Compound	Case	Functional	Remark	A_iso(¹⁷⁷Hf) [MHz]	¹⁷⁷Hf anisotropic hyperfine parameter b (A∥ = a + 2b) [MHz]
baddeleyite-type HfO2	silicon on the hafnium site neighboring calcium on the hafnium site, charge -1, spin 1/2, about C1 symmetry, nucleus: Hf with 7 O at 2.05 to 2.23 Å, 3.1 Å from the atom with the most spin	DD-PBE0 on HSE06 geometries	this charge is never the stable one; the isotropic part lacks core polarization	-9.16	-0.44